Na3FeF6 (P21/c), Zn substituting for Fe, 1 in 4 by DFT (r2SCAN) -> cell spin magnetic moment 14 μB, largest local magnetic moment (spin contribution) 4.108 μB
Nb4VN5 (P-6m2), H substituting for N (site 2 of 3), 1 in 20 by DFT (PBEsol) -> density of states N(E) averaged over approximately E_F ± 0.4 eV 0.290 states/eV per atom
Au2Cu intermetallic (I4/mmm), Hg_Au, 1 in 18 by hybrid DFT (HSE06) (remark: doubtful) -> substitution energy 0.14 eV
cesium potassium zinc arsenide CsKZn2As2 (P-3m1), (11-20) surface plane, 10.5 Å film by DFT (PBEsol) -> E_vac − E_CBM 2.69 eV